Simulation summary

At the r²SCAN level, chalcopyrite magnesium silicon diphosphide (at 1 GPa) shows a computed direct gap E$_g$,dir of 1.577 eV. When MgSiP2 (chalcopyrite, I-42d) at ambient pressure is measured, the band gap is 2.03 eV (298 K, pseudodirect, E perpendicular to c, photoconductivity).

At the PET-OMAD-S+D3(BJ) (machine-learned potential) level, tetragonal ordered Ga$_{0.25}$Al$_{0.75}$N [P$\bar{4}$m2, no. 115] ((001) plane strained biaxially by -2.4%) shows a volume of 10 Å³/atom.

According to PET-OMAD-S (machine-learned potential), rhombohedral BeCd$_2$ZnTe$_4$ [R3m, no. 160] has a B$_0$ of 45 GPa.

According to GGA-PBEsol, cubic La$_4$O [Pm$\bar{3}$m, no. 221] (biaxially strained by -2.4% in the (110) plane, cell otherwise fixed) has a density of states N(E) averaged over approximately E$_F$ ± 0.2 eV of 1.005 states/eV per atom, a strain energy E$_s$ of 13.39 meV/atom and a mean biaxial stress (tension positive) of -3.514 GPa.

According to HSE06, WGe2 [I4/mmm] (+1% biaxial strain in the (001) plane) has a density of states N(E) averaged over approximately E$_F$ ± 0.2 eV of 0.096 states/eV per atom, a strain energy E$_s$ of 4.169 meV/atom and a mean biaxial stress (tension positive) of 4.435 GPa.

According to GGA-PBEsol, trigonal Ge$_3$C [P$\bar{3}$m1, no. 164] has a stiffness matrix element C33 of 227.2 GPa, a stiffness matrix element C44 of 51.45 GPa, a ν (Hill average) of 0.276, a Vickers hardness H$_V$ from an empirical formula of 7.389 GPa, an isotropic aggregate V$_P$ of 5.307 km s⁻¹ and a polycrystalline transverse sound velocity of 2.952 km s⁻¹.

At the LDA level, orthorhombic TaPd$_2$ [Cmcm, no. 63] shows a density of states N(E) averaged over approximately E$_F$ ± 0.2 eV of 0.634 states/eV per atom.

At the MS-PBEl level, trigonal ordered K$_{0.5}$Na$_{0.5}$AgSe [P$\bar{3}$m1, no. 164] shows a computed energy gap of 0.1 eV.

At the r²SCAN level, tetragonal BaGa$_6$ [P4/mmm, no. 123] shows a crystallographic density D$_x$ of 5.930 g/cm³, a ⟨d$_{NN}$⟩ of 2.631 angstrom, a unit cell dimension a of 4.437 angstrom, a c of 7.904 angstrom and an average Ba-site bond length (16 nearest neighbors) of 3.466 angstrom.

At the HSE06 level, tetragonal Au$_2$CuSbSe$_4$ [I$\bar{4}$2m, no. 121] shows a density of states N(E) averaged over approximately E$_F$ ± 0.2 eV of 0.042 states/eV per atom.

At the PET-OMat-S (machine-learned potential) level, TaIr2Ni [P4/mmm] shows a B$_0$ of 268 GPa.

At the r²SCAN level, Y3ScO [Pm-3m] shows a volume of 23 Å³/atom.

According to r²SCAN, monoclinic ordered In$_{0.75}$Al$_{0.25}$Sb$_{0.5}$As$_{0.5}$ [C2, no. 5] (at 1.5 GPa) has a lowest zone-centre optic mode frequency (negative when imaginary) of 49.26 1/cm.

According to MACE-MPA-0 (machine-learned potential), monoclinic Ga$_2$SeTe$_2$ [Cc, no. 9] (remark: without LO-TO splitting) has a top zone-centre optical mode of 239 1/cm.

According to GGA-PBEsol, rhombohedral Na$_4$RaP$_2$ [R$\bar{3}$m, no. 166] has a Debye temperature from elastic constants of 260.4 K.

At the r²SCAN level, tetragonal PtCu$_3$ [I4/mmm, no. 139] shows a B$_0$ of 190 GPa.

According to r²SCAN, BaCuNiGa [R3m] has a crystallographic density D$_x$ of 6.239 g/cm³, a ⟨d$_{NN}$⟩ of 2.612 angstrom, a unit cell dimension a of 4.218 angstrom, a c of 17.06 angstrom and an average Cu-site bond length (6 nearest neighbors) of 2.457 angstrom.

According to GGA-PBEsol, monoclinic barium carbodiimide (BaCN$_2$) [C2/m, no. 12] has a volume of 20 Å³/atom.

According to GGA-PBEsol, trigonal Ag$_2$SnSTe$_2$ [P3m1, no. 156] has a formation enthalpy of -0.1 eV per atom.

At the LDA level, CaMg2CdO4 [Cmmm] (remark: doubtful: it includes the strain energy of another functional's geometry) shows an E$_{mix}$ (ref. Mg$_3$CdO$_4$ and Ca$_3$CdO$_4$, both Cmmm) of 103.8 meV/atom.

According to r²SCAN, monoclinic Cu$_3$BiTe$_4$ [C2/m, no. 12] has an average Cu-site bond length (6 nearest neighbors) of 2.905 angstrom.

According to MS-PBEl, orthorhombic Ca$_2$Pt$_3$Au$_3$Al$_4$ [Cmmm, no. 65] has a formation enthalpy of -0.9 eV per atom.

At the r²SCAN level, monoclinic CaLaLiS$_3$ [C2/m, no. 12] (lattice fixed to that of CaYLiS$_3$) shows a ⟨d$_{NN}$⟩ of 2.627 angstrom and an average La-site bond length (6 nearest neighbors) of 2.800 angstrom.

According to r2SCAN+SOC, orthorhombic Au$_3$Ag$_4$ [Immm, no. 71] has a density of states N(E) averaged over approximately E$_F$ ± 0.2 eV of 0.230 states/eV per atom.

According to SevenNet-l3i5 (machine-learned potential), orthorhombic Bi$_4$Se$_3$O$_4$ [Amm2, no. 38] (remark: without LO-TO splitting) has a top zone-centre optical mode of 417 1/cm.

At the HSEsol level, cubic Cs$_2$AuCl [Fm$\bar{3}$m, no. 225] shows a computed direct gap E$_g$,dir of 3.829 eV, a G$_H$ of 9.01 GPa, an E$_{VRH}$ of 22.54 GPa, a stiffness matrix element C11 of 30.27 GPa, a stiffness matrix element C12 of 7.56 GPa and a stiffness matrix element C44 of 7.71 GPa.

At the LDA level, orthorhombic Fe$_6$Co$_3$Ni [Amm2, no. 38] (remark: doubtful: it includes the strain energy of another functional's geometry) shows a formation enthalpy of 0.1 eV per atom.

At the HSE06+D3(BJ) level, La2SeF2Cl2 [R-3m] (-2.4% uniaxial strain along [1-100]) shows a lowest zone-centre optic mode frequency (negative when imaginary) of 58.52 1/cm.

According to HSE03, orthorhombic BiAuOSe [Cmme, no. 67] has a computed direct gap E$_g$,dir of 0.826 eV.

According to HSE06, monoclinic ordered In$_{0.75}$Al$_{0.25}$N [Pm, no. 6] has a volume of 14 Å³/atom.

At the GGA-PBEsol level, zincblende cadmium(II) sulfide [F$\bar{4}$3m, no. 216] (+6.75% [001]/[110] shear strain) (remark: doubtful) shows an orientationally averaged electronic relative permittivity ε$_r$,∞ of 6.505 and an isotropically averaged refractive index n(λ → ∞) of 2.550. In the lab, unstrained CdS (hawleyite, F-43m) shows a refractive index of 2.5 (at 589 nm). In the lab, unstrained CdS (zincblende, F-43m) shows an electronic permittivity of 5.27.

At the WC level, monoclinic Sc$_2$AlN$_3$ [P2$_1$/m, no. 11] (remark: doubtful) shows a CBM effective mass of 0.30 m0.